CsLiHgF₆ in #149, neutral lithium self-interstitial, calculated in a cell of 27 atoms | r2SCAN | largest shift of a host atom: 0.338 Å
Ba₂Sr₃Ga₅Sn in #187, neutral barium self-interstitial, calculated in a cell of 33 atoms | PBEsol | largest shift of a host atom: 2.143 Å
LiSrZnF₆ in #149, neutral fluorine vacancy, calculated in a cell of 27 atoms | r2SCAN | largest shift of a host atom: 0.471 Å
Mn₄GeS₈ in #166, neutral germanium self-interstitial, calculated in a cell of 26 atoms | r2SCAN | largest shift of a host atom: 0.085 Å
LaZnSi in #194, neutral zinc self-interstitial, calculated in a cell of 24 atoms | r2SCAN | largest shift of a host atom: 0.632 Å
Zr₃AuC in #63, neutral zirconium vacancy (15-fold site), calculated in a cell of 30 atoms | r2SCAN | largest shift of a host atom: 0.166 Å
CaCu₂Sb₂O₄Se₂ in #139, neutral selenium self-interstitial, calculated in a cell of 44 atoms | r2SCAN+D3(BJ) | largest shift of a host atom: 1.154 Å
Zr₆FeGa₂ in #189, neutral nitrogen at an interstitial site, calculated in a cell of 27 atoms | r2SCAN | largest shift of a host atom: 0.586 Å
InAl7N8 in Cm, neutral N interstitial, 32-atom cell | r2SCAN | largest shift of a host atom: 0.849 Å
Cr₃AgO₈ in #2, neutral copper at an interstitial site, calculated in a cell of 36 atoms | r2SCAN | largest shift of a host atom: 0.351 Å
ordered InAs₀.₄Sb₀.₆ in #12, neutral indium self-interstitial, calculated in a cell of 30 atoms | r2SCAN | largest shift of a host atom: 0.690 Å
MoCo3Si5 in I-4m2, neutral Co interstitial, 36-atom cell | r2SCAN | largest shift of a host atom: 0.111 Å
IrGaS in #31, neutral gallium vacancy, calculated in a cell of 24 atoms | r2SCAN | largest shift of a host atom: 0.152 Å
IrIn2BiO8 in Cmmm, neutral O interstitial, 24-atom cell | r2SCAN (remark: not the ground state) | largest shift of a host atom: 0.683 Å
Ti₃Ni₂Si₃ in #63, neutral titanium vacancy (15-fold site), calculated in a cell of 48 atoms | r2SCAN | largest shift of a host atom: 0.204 Å
AuAsTe4 in C2/m, neutral Te interstitial, 36-atom cell | r2SCAN | largest shift of a host atom: 3.190 Å